Simulation summary

ThSnBr6 (P-1) was studied in r²SCAN+rVV10, where its E_f equals -1.54 eV/atom. RaOs2O6 (R3) was studied in DFT-r2SCAN, where its E_f equals -1.62 eV/atom. Tl5AsS4 (Cmc21) was studied in DFT-PBEsol, where its E_f equals -0.21 eV/atom. Within r²SCAN+U, FeB3O6 (P-1) is found to have an E_f of -2.33 eV/atom. Within r²SCAN+U, V5F12 (P3) is found to have an E_f of -3.03 eV/atom. Within DFT-r2SCAN, FeCo4NiPt2 (P4/mmm) is found to have an E_f of -0.10 eV/atom. Within DFT-r2SCAN, ThUCP (P4/nmm) is found to have an E_f of -0.85 eV/atom. When PtO2 (phase not stated) is measured, the formation enthalpy is -134 kJ/mol (298 K). Within r²SCAN+rVV10, platinic oxide (PtO2) (I41/amd) (spin polarization neglected) is found to have an E_f of -0.34 eV/atom. Cs2PtO2 (Immm) was studied in r²SCAN+rVV10, where its E_f equals -1.16 eV/atom. strontium bromoiodide (SrIBr) (P4/nmm) was studied in HSEsol, where its E_f equals -2.10 eV/atom. Within DFT-r2SCAN, Rb2PdVBr6 (P4/mmm) is found to have an E_f of -1.29 eV/atom. MgNiGeO4 (Imma) was studied in r²SCAN+U, where its E_f equals -2.06 eV/atom. Within r²SCAN+rVV10, Tl4BaSnTe4 (R-3m) is found to have an E_f of -0.64 eV/atom. Within DFT-r2SCAN, EuFe2Si2 (I4/mmm) is found to have an E_f of -0.38 eV/atom. HfTiCo6Be2B2 (P6/mmm) (spin polarization neglected) was studied in DFT-r2SCAN, where its E_f equals -0.32 eV/atom. Within DFT-r2SCAN, Tc2RuPd (P63/mmc) is found to have an E_f of 0.01 eV/atom. RbBiFe2O5 (P2/c) was studied in r²SCAN+rVV10, where its E_f equals -1.68 eV/atom. LiMnVO4 (Imma) was studied in r²SCAN+U, where its E_f equals -2.37 eV/atom. palladium(III) chloride (PdCl3) (P3112) was studied in r²SCAN+rVV10, where its E_f equals -0.66 eV/atom. Within DFT-r2SCAN, Li3LuBi2 (I-42d) is found to have an E_f of -0.67 eV/atom. MnBO3 (C2/c) was studied in DFT-r2SCAN, where its E_f equals -2.32 eV/atom. Ag2NiCoF6 (P21/c) was studied in DFT-PBE, where its E_f equals -1.40 eV/atom. Ac4Pd5Bi (R-3m) was studied in DFT-PBE, where its E_f equals -0.70 eV/atom. Within r²SCAN+U, Tl7Fe2F11 (Imm2) is found to have an E_f of -2.10 eV/atom. MgRh2As (Fm-3m) was studied in r²SCAN+rVV10, where its E_f equals -0.43 eV/atom. Cs2LiScI6 (Fm-3m) was studied in r²SCAN+rVV10, where its E_f equals -1.59 eV/atom. HgZnTeCl2 (P21/m) (spin polarization neglected) was studied in r²SCAN+rVV10, where its E_f equals -0.83 eV/atom. Within DFT-r2SCAN, lithium lutetium orthosilicate (LiLuSiO4) (I-4) is found to have an E_f of -3.12 eV/atom. Within r²SCAN+rVV10, KNa3TeO5 (C2/m) is found to have an E_f of -1.69 eV/atom. KFe2O4 (P-1) was studied in r²SCAN+U+rVV10, where its E_f equals -1.59 eV/atom. Within r²SCAN+rVV10, RbAg3S2 (C2/m) is found to have an E_f of -0.49 eV/atom. Within DFT-r2SCAN, strontium metavanadate (SrV2O6) (Cc) (spin polarization neglected) is found to have an E_f of -2.77 eV/atom.